Simulation summary

With r²SCAN, we obtain for InP (#216) (in shear on (110) along [1-10], other stresses relaxed) (remark: not checked against measurements; another distortion may set in much earlier) a shear strain (engineering) at peak stress of 49 %. With GGA-PBEsol, we obtain for Ru (#194) (in shear on (10-10) along [0001], other stresses relaxed) (remark: not checked against measurements) a shear strain (engineering) at peak stress of 13.5 %. With RPBE, we obtain for Ga2O3 (#12) (β-gallia-type structure, axes b < c < a, β = 104°, in shear on (001) along [010], other stresses relaxed) (remark: not checked against measurements) a shear strain (engineering) at peak stress of 7.0 %. Calculations on SiC (P63mc) (4H polytype, in shear on (0001) along [1-100], other stresses relaxed) with RPBE (remark: not checked against measurements) yield a shear strain (engineering) at peak stress of 28 %.